Computed values

Task: estimate the DFT (r2SCAN) result for GdPdPtIn (P63mc).
Answer: mean Bader charge (Gd) 1.66 e, mean Bader charge (Pd) -0.79 e, mean Bader charge (Pt) -1.34 e and mean Bader charge (In) 0.47 e

Q: What does r2SCAN+rVV10 give for YI4 (C2/m)?
A: The mean Bader charge (Y) is 1.97 e and the mean Bader charge (I) is -0.49 e.

Q: What does r2SCAN+rVV10 give for Rb2CoTe2 (Ibam)?
A: The mean Bader charge (Rb) is 0.78 e, the mean Bader charge (Co) is 0.52 e and the mean Bader charge (Te) is -1.04 e.

Q: What does DFT (r2SCAN) give for BaAg2F8 (I-4)?
A: The mean Bader charge (Ag) is 1.53 e, the mean Bader charge (Ba) is 1.78 e and the mean Bader charge (F) is -0.60 e.